Simulation summary

## MeOH adsorbed on α-quartz SiO2(0001) with 9.7 F per nm², coverage 0.70 per nm², intact
r²SCAN+rVV10 results
shortest O-Si bond length between adsorbate and surface: 2.11 Å
shortest O-H···F hydrogen bond length, from adsorbate H to acceptor F: 1.98 Å
largest change in C–O bond distance upon adsorption: 0.022 Å
largest change in C–H bond distance upon adsorption: -0.009 Å
largest change in O–H bond distance upon adsorption: 0.007 Å

## amorphous In-Ga-O with In:Ga = 2:1, O atom (bonded to 3 In and 1 Ga at 2.00 to 2.31 Å), no defects, quench #3
HSE06 on r²SCAN geometries results
remark: such values missed their lab check; a learned potential made the glass
¹⁷O quadrupole coupling constant (C_Q): -1.70 MHz

## the reaction SiH2CH2CHCH2* → SiHCH2CHCH2* + H* on Ni/Si-terminated NiSi(010) (axes b < a < c)
optB88-vdW//rev-vdW-DF2 results
remark: the same calculation in rev-vdW-DF2 missed its lab check
forward barrier E<sub>a</sub>,fwd, referenced to the adsorbed reactant: 0.27 eV

## rutile GeO<sub>2</sub> (P42/mnm) with Sn at 4.17% of the Ge positions and a dopant density of 1.5 × 10²¹ /cm³, neutral dopants arranged periodically, fixed undoped r2SCAN cell, without spin-orbit interaction
TASK on r²SCAN geometries results
remark: not checked against measurements
conduction electron group velocity as a fraction of the undoped band's at the filling level for one electron per dopant atom, corrected for folding by the dopant superlattice: 0.99
spectral weight of the unfolded conduction band at the hypothetical E<sub>F</sub> for n = N<sub>dopant</sub>: 99 %
contribution of tin orbitals to the conduction band at the hypothetical Fermi surface for one electron per dopant: 1.4 %
CB weight on replaced host atom (undoped, at E<sub>F</sub> for n = N<sub>dopant</sub>): 2.4 %

## intermediate minimum on the potential energy surface for the gas-phase ligand exchange AlF<sub>3</sub> + BBr<sub>3</sub> → AlBrF<sub>2</sub> + BBr<sub>2</sub>F, in the singlet state, with the new bonds and those yet to be cleaved
ωB97X-D3(BJ) results
length of the Al–F bond that is cleaved in the reaction: 1.83 Å
Mayer bond order (MBO) of the Al–F bond cleaved during the reaction: 0.58
length of the B–Br bond that is cleaved in the reaction: 2.21 Å
Mayer bond order (MBO) of the B–Br bond cleaved during the reaction: 0.69
r_Al–Br (bond formed during the reaction): 2.35 Å
MBO(Al–Br) for the bond formed during the reaction: 0.80

## rocksalt-structured AlN with 12.5% of its cation sites taken by Be and 12.5% by Sn, 0 GPa, Al<sub>36</sub>Be<sub>6</sub>Sn<sub>6</sub>N<sub>48</sub> quasirandom supercell, single configuration
r²SCAN+rVV10 results
effective coordination number of N: 5.2
d<sub>mean</sub>(N), bond length: 2.005 Å

## Os (P6<sub>3</sub>/mmc), unsupported 0.65-nm-thick nanosheet with (0001) faces, made, thickness: 3 atomic layers, adsorbate: H (ordered, top side only), coverage: 7.7 atoms/nm²
PBEsol on rescaled r²SCAN geometries results
remark: this method missed its lab check on elements' work functions
WF (avg. of top and bottom faces): 5.27 eV

## fluorinated α-Al<sub>2</sub>O<sub>3</sub>(0001) with 10.2 F/nm², ligand transfer F* + HBr → Br* + HF, which hands Br to a top Al atom (originally bonded to 2 O and 2 F), 1.37 nm² surface cell
r²SCAN+rVV10 results
remark: not checked against measurements; the starting site has a lower form
ΔE<sub>ads</sub> before reaction (negative if bound): -0.40 eV
energy change of reaction, separated reactants to products after desorption: 0.20 eV